formula & system & theory & C_Q(⁶⁹Ga) [MHz] & local spin population from Voronoi analysis [electrons] \\
\hline
gallium(III) nitride & vacancy-iron pair (V(N)–Fe(Ga)), charge 0, spin 2, about Cs symmetry, nucleus: Ga with 4 N at 1.95 Å, 3.22 Å from the atom with the most spin & PBEsol on HSE06 geometries & -3.60 & 0.011 \\